Calculated properties

Co2NiSi6 (I4/mmm), +1.2% biaxial strain parallel to (001)
functional: PET-OMat-S (machine-learned potential)
atomic volume: 13.0 Å3/atom